crystal & functional & remark & result \\
\hline
Fm$\bar{3}$m Au(110)/I$\bar{4}$2d ZnGeAs$_{2}$(110) & r2SCAN+rVV10 with HSE06 band edges & this method failed a lab check: a barrier's change between two metals on one substrate & n-type Schottky barrier 0.667 eV; p-type Schottky barrier 0.354 eV \\
Fm$\bar{3}$m Au(100)/Ia$\bar{3}$ Ho$_{2}$O$_{3}$(110) & r2SCAN+rVV10 with HSE06 band edges & this method failed a lab check: a barrier's change between two metals on one substrate; 4f levels left out & n-type Schottky barrier 3.08 eV; p-type Schottky barrier 2.46 eV \\
Fm$\bar{3}$m Pt(110)/P6$_{3}$/mmc YSF(0001), coincidence cell 3 & r2SCAN+rVV10 with HSE06 band edges & this method failed a lab check: a barrier's change between two metals on one substrate & n-type Schottky barrier 3.12 eV; p-type Schottky barrier 0.408 eV \\
P2$_{1}$3 RhSi(111)/I4/mmm Bi$_{2}$O$_{2}$Se(112) & r2SCAN+rVV10 with HSE06 band edges & this method failed a lab check: a barrier's change between two metals on one substrate & n-type Schottky barrier -0.672 eV; p-type Schottky barrier 1.62 eV \\
P4$_{2}$/mnm RuO$_{2}$(110)/Fm$\bar{3}$m MgO(100) & r2SCAN+rVV10 with HSE06 band edges & this method failed a lab check: a barrier's change between two metals on one substrate & n-type Schottky barrier 4.60 eV; p-type Schottky barrier 2.09 eV \\
Pt(111) bonded to Nb$_{2}$O$_{5}$(100) & r2SCAN+rVV10 with HSE06 band edges & - & n-type Schottky barrier 0.776 eV \\
Pm$\bar{3}$n Nb$_{3}$Te(111)/P4mm PbTiO$_{3}$(100) & r2SCAN+rVV10 with HSE06 band edges & this method failed a lab check: a barrier's change between two metals on one substrate & n-type Schottky barrier 0.339 eV; p-type Schottky barrier 2.52 eV \\
Pnma NiGe(001)/I$\bar{4}$2d AgInTe$_{2}$(001) & r2SCAN+rVV10 with HSE06 band edges & this method failed a lab check: a barrier's change between two metals on one substrate & n-type Schottky barrier 0.394 eV; p-type Schottky barrier 0.403 eV \\